{"compound": "VYGe₃", "space_group": "No. 194", "method": "r2SCAN meta-GGA", "bulk modulus B_0 [GPa]": 97}
{"compound": "Zn3MnSe4", "space_group": "P-43m", "method": "r2SCAN meta-GGA", "largest spin magnetic moment in an atom-centered sphere [Bohr magnetons]": 4.28}